Calculated properties

Formula, Case, Method, Remark, Result
amorphous Ga-Zn oxide (Ga:Zn = 1:1), "O atom (neighbours Ga at 1.92 Å (which has 3 O), Zn at 1.97 Å (4 O), Zn at 2.04 Å (4 O), Zn at 2.08 Å (4 O); 3.25 Å from the defect) at an O vacancy holding one H (charge 0; as H on metal; the missing O was bonded to 2 Ga and 2 Zn; nearest metals Ga at 1.8 Å, Ga at 1.8 Å, Zn at 2.3 Å, Zn at 2.3 Å and Zn at 3.5 Å)", HSE06 on r2SCAN geometries, a learned potential made the glass; this form is never the stable one in HSE06, s-like net spin within the atom's PAW radius 0.012 electrons; p component of the local spin magnetization in the PAW sphere 0.066 electrons
amorphous InGaZnO4 of low density (5.53 g/cm³), "O atom (neighbours Zn at 2.09 Å (which has 4 O), In at 2.28 Å (6 O), In at 2.30 Å (6 O), In at 2.40 Å (5 O), In at 2.46 Å (5 O); H at 2.10 Å; 2.1 Å from the defect) with the most spin in its sphere at interstitial H (charge 0; as H on metal; nearest metals Zn at 1.8 Å, In at 2.2 Å, In at 3.0 Å, Zn at 3.1 Å and Zn at 3.3 Å)", r2SCAN, a learned potential made the glass; the structure isn't a minimum in HSE06; this form is never the stable one in HSE06, s-like net spin within the atom's PAW radius 0.009 electrons; p component of the local spin magnetization in the PAW sphere 0.250 electrons
amorphous In-Ga-Zn oxide (In:Ga:Zn = 1:2:1), "In atom (neighbours O at 2.09, 2.18, 2.20, 2.22 and 2.23 Å; nearest metal Ga at 3.26 Å; 2.3 Å from the defect) at an O vacancy (charge +1; the missing O was bonded to 2 In and 1 Ga; nearest metals Ga at 1.9 Å, In at 2.2 Å, In at 2.3 Å, Zn at 2.9 Å and In at 3.7 Å)", HSE06 on r2SCAN geometries, a learned potential made the glass; this form is never the stable one in HSE06, s-like net spin within the atom's PAW radius 0.008 electrons; p component of the local spin magnetization in the PAW sphere 0.007 electrons; d spin density integrated over the atom's PAW sphere 0.004 electrons
amorphous indium gallium zinc oxide with an atomic ratio of In:Ga:Zn = 5:1:3, "O atom (neighbours Zn at 1.93 Å (which has 3 O), In at 2.18 Å (5 O), In at 2.22 Å (5 O), In at 2.24 Å (5 O); 2.61 Å from the defect) at an O vacancy (charge +1; the missing O was bonded to 2 In and 2 Zn; nearest metals Zn at 2.0 Å, Zn at 2.0 Å, In at 2.5 Å, In at 2.7 Å and Zn at 2.8 Å)", LAK on r2SCAN geometries, a learned potential made the glass; it may ionize in a larger cell; this form is never the stable one in HSE06, s-like net spin within the atom's PAW radius 0.005 electrons; p component of the local spin magnetization in the PAW sphere 0.037 electrons
amorphous indium gallium zinc oxide with an atomic ratio of In:Ga:Zn = 3:2:1, "Zn atom (neighbours O at 1.93, 1.98, 2.00 and 2.01 Å; nearest metal In at 2.97 Å; 3.75 Å from the defect) at interstitial H (charge 0; as H on metal; nearest metals Zn at 1.7 Å, Ga at 2.5 Å, In at 2.8 Å, Ga at 2.9 Å and In at 2.9 Å)", LAK on r2SCAN geometries, a learned potential made the glass; this form is never the stable one in HSE06, s-like net spin within the atom's PAW radius -0.001 electrons; p component of the local spin magnetization in the PAW sphere -0.001 electrons; d spin density integrated over the atom's PAW sphere 0.007 electrons
amorphous In-Ga-Zn oxide (In:Ga:Zn = 5:1:6), "In atom (neighbours O at 2.05, 2.11, 2.15, 2.18 and 2.40 Å; nearest metal In at 2.99 Å; 2.79 Å from the defect) at an O vacancy holding two H (charge +1; as two H on metals; the missing O was bonded to 2 In and 1 Ga; nearest metals Ga at 1.7 Å, In at 2.1 Å, Zn at 3.1 Å, In at 3.3 Å and Zn at 3.3 Å)", LAK on r2SCAN geometries, a learned potential made the glass; the structure isn't a minimum in HSE06; this form is never the stable one in HSE06, s-like net spin within the atom's PAW radius -0.002 electrons; p component of the local spin magnetization in the PAW sphere -0.003 electrons; d spin density integrated over the atom's PAW sphere -0.001 electrons
amorphous indium gallium zinc oxide with an atomic ratio of In:Ga:Zn = 1:3:2, "O atom (neighbours Ga at 1.82 Å (which has 3 O), Ga at 1.83 Å (4 O); 2.67 Å from the defect) at an O vacancy (charge +1; the missing O was bonded to 2 Ga and 1 Zn; nearest metals Ga at 1.6 Å, Ga at 1.9 Å, Zn at 2.1 Å, Zn at 3.8 Å and Ga at 3.8 Å)", HSE06 on r2SCAN geometries, a learned potential made the glass; this form is never the stable one in HSE06, s-like net spin within the atom's PAW radius 0.006 electrons; p component of the local spin magnetization in the PAW sphere 0.074 electrons
amorphous In-Zn-O with In:Zn = 1:2, "Zn atom (neighbours O at 1.96, 2.00, 2.02 and 2.06 Å; H at 1.80 Å; nearest metal In at 3.01 Å; 1.8 Å from the defect) at interstitial H (charge 0; as H on metal; nearest metals Zn at 1.7 Å, Zn at 1.8 Å, Zn at 2.9 Å, In at 3.1 Å and Zn at 3.2 Å)", LAK on r2SCAN geometries, a learned potential made the glass; this form is never the stable one in HSE06, s-like net spin within the atom's PAW radius -0.008 electrons; p component of the local spin magnetization in the PAW sphere -0.001 electrons; d spin density integrated over the atom's PAW sphere 0.058 electrons
amorphous indium gallium zinc oxide with an atomic ratio of In:Ga:Zn = 2:1:1, "In atom (neighbours O at 2.05, 2.07, 2.10, 2.10 and 2.34 Å; nearest metal Ga at 3.12 Å; 5.44 Å from the defect) at an O vacancy (charge +1; the missing O was bonded to 3 In and 1 Zn; nearest metals Zn at 1.9 Å, In at 2.0 Å, In at 2.4 Å, In at 2.7 Å and Zn at 3.5 Å)", HSE06 on r2SCAN geometries, a learned potential made the glass; this form is never the stable one in HSE06, s-like net spin within the atom's PAW radius 0.002 electrons; p component of the local spin magnetization in the PAW sphere 0.001 electrons; d spin density integrated over the atom's PAW sphere 0.000 electrons
amorphous Ga-Zn-O with Ga:Zn = 2:1, "Zn atom (neighbours O at 1.91, 1.94, 1.97 and 2.02 Å; nearest metal Ga at 2.97 Å; 4.32 Å from the defect) at an O vacancy (charge +1; the missing O was bonded to 2 Ga and 1 Zn; nearest metals Ga at 1.8 Å, Zn at 2.4 Å, Ga at 3.0 Å, Ga at 3.1 Å and Ga at 3.2 Å)", HSE06 on r2SCAN geometries, a learned potential made the glass; this form is never the stable one in HSE06, s-like net spin within the atom's PAW radius 0.002 electrons; p component of the local spin magnetization in the PAW sphere 0.002 electrons; d spin density integrated over the atom's PAW sphere 0.001 electrons
amorphous In-Zn-O with In:Zn = 1:3, "Zn atom (neighbours O at 1.90, 1.99 and 2.05 Å; nearest metal Zn at 2.66 Å; 2.17 Å from the defect) with the most spin in its sphere at an O vacancy (charge +1; the missing O was bonded to 1 In and 3 Zn; nearest metals Zn at 2.0 Å, Zn at 2.2 Å, In at 2.4 Å, Zn at 2.8 Å and Zn at 3.4 Å)", HSE06 on r2SCAN geometries, a learned potential made the glass; it may ionize in a larger cell; this form is never the stable one in HSE06, s-like net spin within the atom's PAW radius 0.072 electrons; p component of the local spin magnetization in the PAW sphere 0.055 electrons; d spin density integrated over the atom's PAW sphere -0.003 electrons
amorphous In-Zn-O with In:Zn = 1:5, "H atom (neighbours Zn at 1.67 Å (which has 4 O), Zn at 1.73 Å (4 O); nearest O at 2.18 and 2.38 Å) with the most spin in its sphere at interstitial H (charge 0; as H on metal; nearest metals Zn at 1.7 Å, Zn at 1.7 Å, Zn at 2.6 Å, Zn at 2.8 Å and Zn at 2.9 Å)", r2SCAN, a learned potential made the glass; this form is never the stable one in HSE06, s-like net spin within the atom's PAW radius 0.171 electrons
amorphous Ga-Zn oxide (Ga:Zn = 5:1), "O atom (neighbours Ga at 1.80 Å (which has 3 O), Ga at 2.04 Å (5 O), Ga at 2.09 Å (5 O); 2.95 Å from the defect) at an O vacancy (charge +1; the missing O was bonded to 3 Ga and 1 Zn; nearest metals Ga at 1.6 Å, Ga at 1.9 Å, Zn at 2.6 Å, Ga at 2.8 Å and Ga at 3.6 Å)", HSE06 on r2SCAN geometries, a learned potential made the glass; this form is never the stable one in HSE06, s-like net spin within the atom's PAW radius 0.005 electrons; p component of the local spin magnetization in the PAW sphere 0.108 electrons
amorphous indium gallium zinc oxide with an atomic ratio of In:Ga:Zn = 1:3:6, "O atom (neighbours Zn at 1.90 Å (which has 4 O), Zn at 1.94 Å (4 O), Zn at 1.99 Å (4 O), Zn at 2.27 Å (4 O); 2.21 Å from the defect) at an O vacancy (charge +1; the missing O was bonded to 1 Ga and 3 Zn; nearest metals Zn at 1.7 Å, Zn at 2.0 Å, Zn at 2.6 Å, Ga at 2.7 Å and Ga at 3.4 Å)", LAK on r2SCAN geometries, a learned potential made the glass; this form is never the stable one in HSE06, s-like net spin within the atom's PAW radius 0.007 electrons; p component of the local spin magnetization in the PAW sphere 0.043 electrons
amorphous indium gallium zinc oxide with an atomic ratio of In:Ga:Zn = 3:1:1, "In atom (neighbours O at 2.14, 2.16, 2.19, 2.22, 2.26 and 2.27 Å; nearest metal In at 3.04 Å; 3.77 Å from the defect) at an O vacancy holding one H (charge 0; as H on metal; the missing O was bonded to 3 In; nearest metals In at 2.0 Å, In at 2.1 Å, In at 2.1 Å, Ga at 3.5 Å and In at 3.8 Å)", r2SCAN, a learned potential made the glass; it may ionize in a larger cell; this form is never the stable one in HSE06, s-like net spin within the atom's PAW radius 0.004 electrons; p component of the local spin magnetization in the PAW sphere 0.001 electrons; d spin density integrated over the atom's PAW sphere 0.001 electrons
amorphous In-Ga-O with In:Ga = 1:5, "O atom (neighbours Ga at 1.82 Å (which has 4 O), Ga at 1.87 Å (3 O), Ga at 2.03 Å (5 O); 3.07 Å from the defect) at an O vacancy (charge +1; the missing O was bonded to 3 Ga; nearest metals Ga at 1.7 Å, Ga at 1.9 Å, Ga at 2.3 Å, In at 3.5 Å and Ga at 3.7 Å)", r2SCAN, a learned potential made the glass; this form is never the stable one in HSE06, s-like net spin within the atom's PAW radius 0.003 electrons; p component of the local spin magnetization in the PAW sphere 0.067 electrons
glassy Ga2O3, "H atom (neighbours Ga at 1.65 Å (which has 4 O), Ga at 1.70 Å (4 O); nearest O at 2.35 and 2.46 Å) at an O vacancy holding one H (charge 0; as H on metal; the missing O was bonded to 3 Ga; nearest metals Ga at 1.7 Å, Ga at 1.8 Å, Ga at 2.4 Å, Ga at 3.0 Å and Ga at 3.2 Å)", HSE06 on r2SCAN geometries, a learned potential made the glass; this form is never the stable one in HSE06, s-like net spin within the atom's PAW radius 0.000 electrons
amorphous indium gallium zinc oxide with an atomic ratio of In:Ga:Zn = 2:3:1, "O atom (neighbours Ga at 1.86 Å (which has 4 O), Ga at 1.88 Å (3 O), In at 2.27 Å (6 O); 3.26 Å from the defect) at an O vacancy (charge +1; the missing O was bonded to 2 Ga and 1 Zn; nearest metals Ga at 1.8 Å, Zn at 2.1 Å, Ga at 2.2 Å, Zn at 2.8 Å and Ga at 3.2 Å)", r2SCAN, a learned potential made the glass; it may ionize in a larger cell; this form is never the stable one in HSE06, s-like net spin within the atom's PAW radius 0.007 electrons; p component of the local spin magnetization in the PAW sphere 0.046 electrons
amorphous In-Ga-Zn oxide (In:Ga:Zn = 1:4:1), "In atom (neighbours O at 2.05, 2.11, 2.12, 2.15 and 2.28 Å; nearest metal Ga at 3.01 Å; 2.59 Å from the defect) at an O vacancy (charge +1; the missing O was bonded to 3 In and 1 Ga; nearest metals Ga at 1.9 Å, In at 2.3 Å, In at 2.6 Å, In at 2.6 Å and Ga at 3.2 Å)", HSE06 on r2SCAN geometries, a learned potential made the glass; this form is never the stable one in HSE06, s-like net spin within the atom's PAW radius 0.005 electrons; p component of the local spin magnetization in the PAW sphere 0.001 electrons; d spin density integrated over the atom's PAW sphere 0.001 electrons
amorphous In-Ga-O with In:Ga = 3:1, "In atom (neighbours O at 2.10, 2.13, 2.14, 2.27, 2.28 and 2.29 Å; nearest metal In at 3.12 Å; 4.3 Å from the defect) at an O vacancy (charge +1; the missing O was bonded to 1 In and 2 Ga; nearest metals Ga at 1.7 Å, Ga at 2.2 Å, In at 2.2 Å, In at 3.2 Å and Ga at 3.2 Å)", HSE06 on r2SCAN geometries, a learned potential made the glass; this form is never the stable one in HSE06, s-like net spin within the atom's PAW radius 0.004 electrons; p component of the local spin magnetization in the PAW sphere 0.003 electrons; d spin density integrated over the atom's PAW sphere 0.001 electrons
amorphous In-Ga-Zn oxide (In:Ga:Zn = 10:1:1), "O atom (neighbours Ga at 1.80 Å (which has 3 O), In at 2.11 Å (5 O), In at 2.11 Å (5 O); 3.14 Å from the defect) at an O vacancy (charge +1; the missing O was bonded to 3 In and 1 Ga; nearest metals Ga at 1.9 Å, In at 2.3 Å, In at 2.5 Å, In at 2.8 Å and In at 3.5 Å)", r2SCAN, a learned potential made the glass; this form is never the stable one in HSE06, s-like net spin within the atom's PAW radius 0.005 electrons; p component of the local spin magnetization in the PAW sphere 0.035 electrons
amorphous In-Ga-O with In:Ga = 2:1, "O atom (neighbours In at 2.14 Å (which has 3 O), In at 2.17 Å (6 O), In at 2.18 Å (5 O), In at 2.41 Å (6 O); 2.83 Å from the defect) at an O vacancy holding one H (charge 0; as H on metal; the missing O was bonded to 2 In and 2 Ga; nearest metals Ga at 1.9 Å, Ga at 2.1 Å, In at 2.2 Å, In at 2.6 Å and Ga at 3.4 Å)", LAK on r2SCAN geometries, a learned potential made the glass; it may ionize in a larger cell; this form is never the stable one in HSE06, s-like net spin within the atom's PAW radius 0.009 electrons; p component of the local spin magnetization in the PAW sphere 0.077 electrons
amorphous indium gallium zinc oxide with an atomic ratio of In:Ga:Zn = 1:1:2, "Zn atom (neighbours O at 1.87, 1.90 and 1.96 Å; nearest metal In at 2.80 Å; 2.21 Å from the defect) at an O vacancy holding one H (charge 0; as H on metal; the missing O was bonded to 2 Ga and 1 Zn; nearest metals In at 1.9 Å, Zn at 2.2 Å, Ga at 2.7 Å, In at 3.0 Å and Ga at 3.1 Å)", LAK on r2SCAN geometries, a learned potential made the glass; it may ionize in a larger cell; this form is never the stable one in HSE06, s-like net spin within the atom's PAW radius 0.011 electrons; p component of the local spin magnetization in the PAW sphere 0.017 electrons; d spin density integrated over the atom's PAW sphere 0.013 electrons
amorphous indium gallium zinc oxide with an atomic ratio of In:Ga:Zn = 2:1:3, "Zn atom (neighbours O at 1.96, 1.99, 2.01 and 2.04 Å; nearest metal Zn at 2.80 Å; 2.01 Å from the defect) at an O vacancy (charge +1; the missing O was bonded to 2 In and 2 Zn; nearest metals Zn at 2.0 Å, In at 2.0 Å, In at 2.4 Å, Zn at 2.8 Å and In at 3.4 Å)", r2SCAN, a learned potential made the glass; it may ionize in a larger cell; this form is never the stable one in HSE06, s-like net spin within the atom's PAW radius 0.004 electrons; p component of the local spin magnetization in the PAW sphere 0.003 electrons; d spin density integrated over the atom's PAW sphere 0.006 electrons